Calculated properties

rhombohedral KPrS2(0001) on top of tetragonal silver orthosilicate (101) by r2SCAN+rVV10 with HSE06 band edges (remark: 4f levels left out) → barrier height for holes going from KPrS2 to Ag4SiO4 -0.240 eV, barrier height for electrons going from Ag4SiO4 to KPrS2 1.04 eV
monoclinic hafnium triselenide (001) on top of orthorhombic aluminum tetraoxycarbide (110) by r2SCAN+rVV10 with HSE06 band edges → barrier height for holes going from HfSe3 to Al4CO4 1.22 eV, barrier height for electrons going from Al4CO4 to HfSe3 -3.17 eV
tetragonal Ba2ZnN2(101) on top of cubic gallium arsenide (111)B, lattice match 3 by r2SCAN+rVV10 with HSE06 band edges → barrier height for holes going from Ba2ZnN2 to GaAs -1.32 eV, barrier height for electrons going from GaAs to Ba2ZnN2 -1.44 eV
orthorhombic LiC(101) on top of orthorhombic antimony selenide (100) by r2SCAN+rVV10 with HSE06 band edges → barrier height for holes going from LiC to Sb2Se3 -0.730 eV, barrier height for electrons going from Sb2Se3 to LiC 2.57 eV
orthorhombic rubidium trisulfide (110) on top of orthorhombic potassium trisulfide (110) by r2SCAN+rVV10 with HSE06 band edges → barrier height for holes going from Rb2S3 to K2S3 0.0924 eV, barrier height for electrons going from K2S3 to Rb2S3 0.120 eV
P4/nmm SrTiN2(001) on Fd-3m Ge(100) by r2SCAN+rVV10 with HSE06 band edges → barrier height for holes going from SrTiN2 to Ge -2.06 eV, barrier height for electrons going from Ge to SrTiN2 -0.812 eV
R-3m KSmS2(10-14) on P21/m HfS3(001) by r2SCAN+rVV10 with HSE06 band edges (remark: 4f levels left out) → barrier height for holes going from KSmS2 to HfS3 1.06 eV, barrier height for electrons going from HfS3 to KSmS2 2.21 eV
rhombohedral RbTbSe2(10-14) on top of orthorhombic lead bromide (101) by r2SCAN+rVV10 with HSE06 band edges (remark: 4f levels left out) → barrier height for holes going from RbTbSe2 to PbBr2 1.48 eV, barrier height for electrons going from PbBr2 to RbTbSe2 0.509 eV
c-BN(110) on top of cubic ScNiBi(110) by r2SCAN+rVV10 with HSE06 band edges → barrier height for holes going from BN to ScNiBi -2.92 eV, barrier height for electrons going from ScNiBi to BN 2.66 eV
cubic boron arsenide (110) on top of orthorhombic magnesium heptaboride (010) by r2SCAN+rVV10 with HSE06 band edges → barrier height for holes going from BAs to MgB7 0.198 eV, barrier height for electrons going from MgB7 to BAs -0.201 eV
cubic strontium fluoride (111) on top of orthorhombic Rb2PtS2(011) by r2SCAN+rVV10 with HSE06 band edges → barrier height for holes going from SrF2 to Rb2PtS2 -5.55 eV, barrier height for electrons going from Rb2PtS2 to SrF2 1.11 eV
orthorhombic AlInN2(110) [wurtzite (10-10)] on top of rhombohedral MgAl2Se4(0001) by r2SCAN+rVV10 with HSE06 band edges → barrier height for holes going from AlInN2 to MgAl2Se4 -0.249 eV, barrier height for electrons going from MgAl2Se4 to AlInN2 0.307 eV
F-43m VFeSb(100) on Pm-3m BaSnO3(100), fit 2 by r2SCAN+rVV10 with HSE06 band edges → barrier height for holes going from VFeSb to BaSnO3 2.72 eV, barrier height for electrons going from BaSnO3 to VFeSb 1.58 eV
β-TeO3(01-12) on top of ferroelectric orthorhombic zirconia(100) by r2SCAN+rVV10 with HSE06 band edges → barrier height for holes going from TeO3 to ZrO2 -1.44 eV, barrier height for electrons going from ZrO2 to TeO3 -3.80 eV
cubic thorium(IV) phosphide (110) on top of trigonal silica(01-11) by r2SCAN+rVV10 with HSE06 band edges → barrier height for holes going from Th3P4 to SiO2 4.51 eV, barrier height for electrons going from SiO2 to Th3P4 -2.81 eV
Fd-3m Si(110) on I-42d CuGaSe2(110) by r2SCAN+rVV10 with HSE06 band edges → barrier height for holes going from Si to CuGaSe2 0.191 eV, barrier height for electrons going from CuGaSe2 to Si -0.0574 eV
orthorhombic antiperovskite Sr3SiO(100) on top of cubic aluminum arsenide (110) by r2SCAN+rVV10 with HSE06 band edges → barrier height for holes going from Sr3SiO to AlAs 1.57 eV, barrier height for electrons going from AlAs to Sr3SiO 0.273 eV
monoclinic yttrium orthosilicate (20-1) on top of trigonal thulium oxysulfide (0001) by r2SCAN+rVV10 with HSE06 band edges (remark: 4f levels left out) → barrier height for holes going from Y2SiO5 to Tm2O2S -1.94 eV, barrier height for electrons going from Tm2O2S to Y2SiO5 0.484 eV
matlockite-type lead fluorobromide (001) on top of tetragonal barium titanate (100) by r2SCAN+rVV10 with HSE06 band edges → barrier height for holes going from PbBrF to BaTiO3 -1.02 eV, barrier height for electrons going from BaTiO3 to PbBrF -1.04 eV
monoclinic ditellurium pentoxide (001) on top of titanium dioxide (101) (P42/mnm) by r2SCAN+rVV10 with HSE06 band edges → barrier height for holes going from Te2O5 to TiO2 -0.268 eV, barrier height for electrons going from TiO2 to Te2O5 -0.308 eV
cubic lead selenide (100) on top of cubic rubidium hydride (100) by r2SCAN+rVV10 with HSE06 band edges → barrier height for holes going from PbSe to RbH 1.80 eV, barrier height for electrons going from RbH to PbSe -1.79 eV
tetragonal Ca4Sb2O(001) on top of cubic barium stannate (100) by r2SCAN+rVV10 with HSE06 band edges → barrier height for holes going from Ca4Sb2O to BaSnO3 3.72 eV, barrier height for electrons going from BaSnO3 to Ca4Sb2O 2.50 eV
tetragonal barium peroxide (001) on top of cubic SiC2N4(110) by r2SCAN+rVV10 with HSE06 band edges → barrier height for holes going from BaO2 to SiC2N4 1.80 eV, barrier height for electrons going from SiC2N4 to BaO2 0.0957 eV
hexagonal boron nitride (0001) on top of tetragonal AlInAs2(100) [zincblende (110)] by r2SCAN+rVV10 with HSE06 band edges → barrier height for holes going from BN to AlInAs2 -1.33 eV, barrier height for electrons going from AlInAs2 to BN 2.78 eV